DFT results

Within r2SCAN, monoclinic LaY<sub>3</sub>Pd<sub>4</sub>O<sub>10</sub> (space group Pm, no. 6) (biaxially strained by -2.4% in the (001) plane) is found to have a longest center-to-vertex distance in the Pd coordination polyhedron of 2.045 Å and a perpendicular strain ε<sub>⊥</sub> along the (001) normal of 3.003 %.

Within PET-OMAD-S (machine-learned potential), Sc3AlN4 (space group Pm-3m) (-2.25% uniaxial strain along [001], other dimensions held) is found to have a strain energy E<sub>s</sub> of 7.646 meV per atom and an axial stress under uniaxial loading (tensile positive) of -10.76 GPa.

Within r2SCAN+SOC, orthorhombic Nb<sub>3</sub>Mo<sub>3</sub>RuIr (space group Pmm2, no. 25) is found to have a D(E) averaged from about 0.2 eV below to about 0.2 eV above E<sub>F</sub> of 0.932 states/eV per atom.

In3GaAl2Sb6 (space group Pmm2) was studied in HSE06, where its heat of formation equals -0.24 eV/atom.

Within mBEEF, tetragonal Hf<sub>3</sub>NbPd<sub>2</sub> (space group P4mm, no. 99) is found to have a theoretical electronic band gap of 0.00 eV.

orthorhombic zinc silicon nitride (space group Pna2<sub>1</sub>, no. 33) was studied in r2SCAN+D3(BJ) (remark: without LO-TO splitting), where its highest optical phonon frequency at Γ equals 956 cm-1.

Within PBEsol, rhombohedral ordered Mg<sub>0.2</sub>Cd<sub>0.8</sub>S<sub>0.4</sub>Se<sub>0.6</sub> (space group R3m, no. 160) is found to have a c<sub>13</sub> of 38.32 GPa, a c<sub>33</sub> of 86.61 GPa, a c<sub>44</sub> of 13.87 GPa, a Poisson's ratio (Hill) of 0.364, a longitudinal sound speed in the polycrystalline material of 3.933 km/s and a transverse wave speed c<sub>T</sub> in a polycrystalline solid of 1.816 km/s.

Within r2SCAN+D3(BJ)-ATM, PdCu5 (space group P-62m) is found to have a volume per atom of 12.0 Å³ per atom.

rhombohedral Hf<sub>2</sub>Cr<sub>3</sub>Mn (space group R-3m, no. 166) (+2.4% [11-20] uniaxial strain) was studied in r2SCAN, where its minimum optical phonon frequency ω<sub>min</sub> at the Γ point (imaginary modes negative) equals 156.1 cm-1.

Within MS-PBEl, CuAu-I-type MnPd is found to have a magnetic moment per atom of 0.00 μB per atom.

tetragonal SrAgPd<sub>2</sub>Ga (space group I-4m2, no. 119) was studied in vdW-DF3-opt2, where its volume per atom equals 20.8 Å³ per atom.

monoclinic CuAgB<sub>2</sub>S<sub>2</sub>Se<sub>2</sub> (space group C2, no. 5) (biaxially strained by +1.6% in the (010) plane) was studied in r2SCAN, where its volume per atom equals 16.7 Å³ per atom.

Within DSH, FeCuC5N6O (space group I4mm) (+2.4% biaxial strain in the (001) plane) is found to have a theoretical electronic band gap of 6.47 eV.

AgBrCl (space group P2/m) was studied in HSE06+D3(BJ), where its theoretical electronic band gap equals 0.00 eV.

Within LDA, cubic Rb<sub>2</sub>PdH<sub>6</sub> (space group Fm-3m, no. 225) is found to have a theoretical direct band gap of 3.202 eV.

HfTi2Se6 (space group R-3) was studied in rVV10, where its incompressibility equals 37 GPa.

Within revTPSS, orthorhombic palladium diantimonide (PdSb<sub>2</sub>) (space group Pnnm, no. 58) is found to have a heat of formation of -0.34 eV/atom.

rhombohedral ScC<sub>3</sub>O<sub>6</sub>H<sub>3</sub> (space group R3m, no. 160) was studied in r2SCAN, where its ρ equals 2.678 g cm⁻³, its mean NN distance equals 1.255 Å, its cell length a equals 10.01 Å, its lattice parameter c equals 3.861 Å and its mean bond length between the Sc site and its 9 nearest neighbours equals 2.345 Å.

monoclinic hafnium triselenide (HfSe<sub>3</sub>) (space group P2<sub>1</sub>/m, no. 11) (+0.75% [010] uniaxial strain) was studied in OFR2, where its theoretical direct band gap equals 0.757 eV.

Within vdW-DF-C09, tetragonal ditantalum silicide (Ta<sub>2</sub>Si) (space group I4/mcm, no. 140) is found to have a D(E) averaged from about 0.4 eV below to about 0.4 eV above E<sub>F</sub> of 0.601 states/eV per atom.

Sn9Si (space group R3m) (+3% biaxial strain in the (0001) plane, other dimensions held) was studied in PET-MAD-S 1.6 (machine-learned potential) (remark: without LO-TO splitting), where its highest optical phonon frequency at Γ equals 300 cm-1.

tetragonal BeCdSi<sub>2</sub>P<sub>4</sub> (space group I-4, no. 82) was studied in TASK, where its hole effective mass m<sub>h</sub>* harmonically averaged over directions equals 0.331 m0.

HfSnS3Te (space group P3m1) (on the lattice of TiSnS3Te) was studied in r2SCAN+rVV10, where its D(E) averaged from about 0.2 eV below to about 0.2 eV above E<sub>F</sub> equals 0.290 states/eV per atom.

RbK₂OCl (space group #127) was studied in PBEsol, where its hole effective mass m<sub>h</sub>* harmonically averaged over directions equals 1.065 m0, its G<sub>Hill</sub> equals 11.81 GPa, its E<sub>VRH</sub> equals 29.75 GPa, its c<sub>11</sub> equals 31.67 GPa, its c<sub>12</sub> equals 14.58 GPa and its c<sub>13</sub> equals 11.29 GPa.